Computed values

- Ir(CH2CCH2)(ads) → Ir(ads) + CH2CCH2(ads) on Ir(211): rev-vdW-DF2 Ir-C distance in the transition state (breaking bond) 2.74 Å, magnitude of the transition state's imaginary frequency (rigid slab) 243 cm-1, net Bader charge on the adsorbate in the transition state -0.20 e, zero-point correction to the forward barrier 0.00 eV